Calculated properties

β-Ga2O3 (C2/m), Si on Ga's site next to a vacancy of Ga, charge -1, spin 1/2, on the Ga site with 4 O at a mean 1.84 Å and the Ga site with 4 O at a mean 1.84 Å, about Cs symmetry, nucleus: Ga with 6 O at 1.91 to 2.05 Å, 2.05 Å from the atom with the most spin, mean of 2 alike; r2SCAN on HSE06 geometries (remark: this charge is never the stable one); quadrupole coupling eQVzz/h of ⁶⁹Ga 10.5 MHz; net spin on the atom (in its Voronoi cell) -0.006 electrons
wurtzite GaN, Niᵢ, charge +2, spin 1, about C3v symmetry, nucleus: Ga with 4 N at 1.91 to 2.01 Å and 1 Ni at 2.63 Å, 2.63 Å from the atom with the most spin, mean of 3 alike; r2SCAN on HSE06 geometries (remark: the sign means little, as η is near 1); quadrupole coupling eQVzz/h of ⁶⁹Ga 22.5 MHz
monoclinic InGaZnO₄ (P2/m, No. 10), Nᵢ, Ga and Zn ordered in rows, charge +2, spin 1/2, about Cs symmetry, nucleus: Ga with 5 O at 1.83 to 2.09 Å, 2.47 Å from the atom with the most spin; DD-PBE0 on HSE06 geometries (remark: the sign means little, as η is near 1); quadrupole coupling eQVzz/h of ⁶⁹Ga -36.2 MHz